Simulation summary

Hf2VTiN4 [Pmm2, no. 25] by SevenNet-0 (machine-learned potential) → G_VRH 79.04 GPa, Hill Young's modulus EH 216.1 GPa, VRH Poisson's ratio 0.367, polycrystalline longitudinal elastic wave velocity vl 6.113 km/s, vt (polycrystal) 2.800 km/s, Debye temperature derived from elastic moduli 428.5 K
cubic niobium-three-tin, ε_[111] = +1%, uniaxial by MACE-MPA-0 (machine-learned potential) → strain energy 1.015 meV per atom, longitudinal stress in uniaxial tension (+) or compression (−) 1.736 GPa
Cs2KLa3Te5Se [P1, no. 1] by HISS+SOC → calculated VBM–CBM gap 2.3 eV
TiVMoTe6 [Cm, no. 8] by r²SCAN+rVV10 (remark: doubtful: the cell and its end members may not have kept one structure) → formation energy referenced to the C2/m phases of V2MoTe6 and Ti2MoTe6 6.466 meV per atom
CdPbF6 [R-3, no. 148], keeping the MgPbF6 lattice by DFT (PBEsol) (remark: without LO-TO splitting) → highest optical phonon frequency at Γ 530 cm^-1
CaOs2Al3 [P4/mmm, no. 123] by HISS → bulk modulus 123 GPa
15R-zinc monosulfide [R3m, no. 160], ε_biax = +4.5% in the (0001) plane by DFT (PBEsol) → strain energy 35.33 meV per atom, average in-plane normal stress (+ tensile, − compressive) 6.133 GPa
Mg3Pd6Ag2Au [C2/m, no. 12], ε_biax = -0.8% in the (001) plane by EAM (force field) (remark: doubtful: it relaxed to a cell whose proportions differ from the given one's by over 8%; without LO-TO splitting) → highest optical phonon frequency at Γ 348 cm^-1
Mg2Cd2Hg2TeS5 [C2, no. 5], uniaxial strain ∥ [010]: +3%, transverse dimensions constant by r2SCAN meta-GGA → strain energy 4.548 meV per atom, longitudinal stress in uniaxial tension (+) or compression (−) 1.841 GPa
B3 beryllium telluride, ε_[001] = +0.5%, uniaxial by DD-RSH-CAM → calculated smallest valence-to-conduction band gap at the same k-point 4.641 eV [measured: unstrained BeTe (zinc blende, F-43m): smallest direct gap = 4.1 eV (300 K, optical reflection)]
BaScZn4 [Pmmm] by PET-OMat-S (machine-learned potential) (remark: without LO-TO splitting) → highest optical phonon frequency at Γ 205 cm^-1
SrCa2Ni3Si6 [C2/m] by MACE-MPA-0 (machine-learned potential) → formation enthalpy -0.6 eV/atom